DFT results

According to vdW-DF-cx, a (112̄0)-oriented surface of TaNbN₂ (tantalum niobium nitride) [P6̄m2, no. 187] (8.8 Å thick film) has an electronic density of states near the Fermi level (within about 0.2 eV) of 0.540 states/eV per atom.
According to MS1, hexagonal K3Bi [P63/mmc] has a calculated direct gap Eg,dir of 0.352 eV.
According to DFT-PBEsol, a thin (110)-oriented layer of Ti₂CO (t ≈ 8 Å, outermost Ti atoms replaced with Ni) has a mean distance to the closest neighbouring atom of 1.890 angstrom, a thickness t measured between outermost atomic centres of 6.268 angstrom and a first-neighbor distance from a substitutional site to the film's host atoms of 1.766 angstrom.
According to MACE-MPA-0 (machine-learned potential), P substituting for N (P_N) in Hf₄CN [I4₁md, no. 109] (substituted fraction x = 1/6) has a substitution energy of 2.44 eV.
According to EAM (force field), a (112̄0)-oriented surface of Co-Ag compound CoAg [P3m1, no. 156] (8.1 Å thick film) has a surface formation energy of 1.26 J/m2.
At the optPBE-vdW level, Se substituting for At (Se_At) in GeBrAt [P3m1, no. 156] (substituted fraction x = 1/9) (remark: doubtful: it includes the strain energy of another functional's geometry) shows a substitution energy of 1.02 eV.
At the hybrid DFT (HSE06) level, Ta substituting for Mo (Ta_Mo) in SrMoO₄ (strontium molybdenum oxide) [P2₁/c, no. 14] (substituted fraction x = 1/4) shows a calculated maximum gap around the Fermi energy of 2.775 eV, a calculated E_gap (HOMO-LUMO) of 2.527 eV, a M_tot per cell of 1 μB and a largest local magnetic moment (spin contribution) of 0.797 μB.
At the hybrid DFT (HSE06) level, a (010)-oriented surface of Mg₃S₂Se [Cc, no. 9] (6.1 Å thick film) shows an IP of 6.57 eV.
At the hybrid DFT (HSE06) level, a (100)-oriented surface of Sn-Hg-Bi compound Sn₂HgBi₂ [P4/mbm, no. 127] (12.9 Å thick film) (remark: doubtful) shows an E_vac − EF of 4.06 eV.
According to hybrid DFT (HSE06), a (010)-oriented surface of ScBi₂AlO₆ (scandium bismuth aluminum oxide) [P2₁/c, no. 14] (5.6 Å thick film) has an IP of 5.90 eV.
According to DFT (LDA), a neutral Zn vacancy (site 5 of 6) in CdZn6Te7 [R3m] (42-atom cell) (remark: doubtful) has a calculated maximum gap around the Fermi energy of 0.814 eV.
According to DFT-PBEsol, the Ti-Mo compound Ti₅Mo [P1̄, no. 2] has an average volume per atom of 16.2 Å³/atom.